First-principles data

compound; symmetry; case; theory; remark; result
HfNi₂Si₃; C2/m; neutral point defect Hfᵢ, simulation box of 48 atoms; PBEsol; -; N(E) within ~0.4 eV of EF 0.431 states/eV per atom
Hf₅Se₉Te; P3m1; point defect Sb_Se (site 1 of 9), substituted fraction x = 1/27; HSE06+D3(BJ); -; N(E) within ~0.4 eV of EF 0.129 states/eV per atom
CuS₂; Pa3̄; neutral point defect Cu_S, simulation box of 24 atoms; r2SCAN; doubtful: the average over energy may be far from the value at the Fermi level itself, and can even change the other way; N(E) within ~0.4 eV of EF 0.488 states/eV per atom
CHfN₂Ti₃; P1; -; PBEsol; -; "N(E) within ~0.4 eV of EF 0.348 states/eV per atom; ΔE_mix vs. P1 Hf₄CN₂ and P1 Ti₄CN₂ 23.42 meV/atom"
AlLa₃O; Pm3̄m; neutral point defect V_La, simulation box of 40 atoms; LDA; -; N(E) within ~0.4 eV of EF 0.608 states/eV per atom
NiPt₃Si₄Ta₄; P4̄3m; -; mBEEF; -; N(E) within ~0.4 eV of EF 0.789 states/eV per atom
CoCuPdPt; P4mm; point defect Fe_Cu, substituted fraction x = 1/8; PBEsol; -; "N(E) within ~0.4 eV of EF 0.884 states/eV per atom; spin polarization P close to the Fermi level -52.37 %; total spin moment per cell 23.7 Bohr magnetons; maximum spin magnetic moment on a single atom 3.144 Bohr magnetons"
InMg₄Pd₃; P4/mmm; point defect Tl_In, x_Tl = 25%; HSE06; -; N(E) within ~0.4 eV of EF 0.288 states/eV per atom
Ti₂W; P3̄m1; neutral point defect Ti_W, simulation box of 27 atoms; HSE12s; -; N(E) within ~0.4 eV of EF 1.087 states/eV per atom
Ti2InN; P63/mmc; B substituting for N, 1 in 8; PBEsol; -; N(E) within ~0.4 eV of EF 0.505 states/eV per atom
Ag₂AuSn; I4̄m2; point defect Cd_Au, substituted fraction x = 1/8; HSE06; -; N(E) within ~0.4 eV of EF 0.255 states/eV per atom
As₄MgNi₆; P6̄m2; -; r2SCAN; -; N(E) within ~0.4 eV of EF 0.538 states/eV per atom
GaMg₃Zn₈; Cm; -; r2SCAN; -; N(E) within ~0.4 eV of EF 0.267 states/eV per atom
Ga₂La₅Sn; I4/mcm; neutral point defect La_Ga, simulation box of 32 atoms; r2SCAN+rVV10; -; N(E) within ~0.4 eV of EF 0.941 states/eV per atom
GeNi₂; P6̄2m; neutral point defect V_Ge (site 1 of 2), simulation box of 27 atoms; PBEsol; -; N(E) within ~0.4 eV of EF 0.760 states/eV per atom
D019 Co₃W; -; -; BEEF-vdW; -; "N(E) within ~0.4 eV of EF 0.790 states/eV per atom; spin polarization P close to the Fermi level -7.70 %; maximum spin magnetic moment on a single atom 0.377 Bohr magnetons"
NiPt₉Sc₂; P4/mmm; point defect Ag_Pt (site 1 of 4), substituted fraction x = 1/18; PBEsol; -; "N(E) within ~0.4 eV of EF 0.972 states/eV per atom; spin polarization P close to the Fermi level -5.90 %"
Al₂NiO₄; I4₁/amd; point defect Bi_Ni, substituted fraction x = 1/4; PBEsol; -; "N(E) within ~0.4 eV of EF 0.296 states/eV per atom; spin polarization P close to the Fermi level -99.67 %; total spin moment per cell 5 Bohr magnetons; maximum spin magnetic moment on a single atom 1.432 Bohr magnetons"
Co₄Hf₃Zn₂Zr; C2; -; r2SCAN; -; "N(E) within ~0.4 eV of EF 0.803 states/eV per atom; ΔE_mix vs. Immm Hf₂Co₂Zn and Immm Zr₂Co₂Zn 1.303 meV/atom"
Lu2Pt; Pnma; (010) surface, 4.6 Å film; r2SCAN; -; N(E) within ~0.4 eV of EF 0.554 states/eV per atom
CeIrGa3; Fmm2; -; r2SCAN; -; N(E) within ~0.4 eV of EF 1.485 states/eV per atom
C₂N₃Sc₈; C2/m; point defect B_C, substituted fraction x = 1/4; HSE06; doubtful: the average over energy may be far from the value at the Fermi level itself, and can even change the other way; N(E) within ~0.4 eV of EF 0.240 states/eV per atom
Ni₃Si₂Sr; P6₃/mmc; neutral point defect Bᵢ, simulation box of 36 atoms; WC; -; N(E) within ~0.4 eV of EF 0.505 states/eV per atom
N₃NbTa₂; Amm2; -; PBEsol; doubtful: the average over energy may be far from the value at the Fermi level itself, and can even change the other way; N(E) within ~0.4 eV of EF 0.105 states/eV per atom
AlLa₂Pd₃Zn₄; P4̄m2; neutral point defect V_Pd (5-fold site), simulation box of 30 atoms; HSE06; -; N(E) within ~0.4 eV of EF 0.450 states/eV per atom
Ga6PSb5; Pm; neutral Sb vacancy (site 2 of 5), 24-atom cell; HSE06; -; N(E) within ~0.4 eV of EF 0.093 states/eV per atom
LaPdRuSi₂; I4̄m2; -; HSE06; -; N(E) within ~0.4 eV of EF 0.343 states/eV per atom
CaP₂Ru₂; I4/mmm; neutral point defect V_Ru, simulation box of 25 atoms; SOGGA; -; N(E) within ~0.4 eV of EF 0.378 states/eV per atom
AgAl₇Pt₅Ru₂; Cm; point defect Si_Al (site 4 of 7), substituted fraction x = 1/21; OFR2; doubtful: the cells may differ in a second way, such as a distortion that only some of them made, so their differences needn't come from the stated change; N(E) within ~0.4 eV of EF 0.512 states/eV per atom
MAX-phase CGaNb₂; -; -; optB88-vdW; -; N(E) within ~0.4 eV of EF 0.420 states/eV per atom
CaNRhSi; P4/nmm; -; LAK; -; N(E) within ~0.4 eV of EF 0.169 states/eV per atom
Ca₃Ni₈Pt; R3̄m; point defect Sr_Ca (20-fold site), substituted fraction x = 1/9; r2SCAN+rVV10; -; "N(E) within ~0.4 eV of EF 0.827 states/eV per atom; spin polarization P close to the Fermi level -50.44 %; total spin moment per cell 9.392 Bohr magnetons; maximum spin magnetic moment on a single atom 0.522 Bohr magnetons"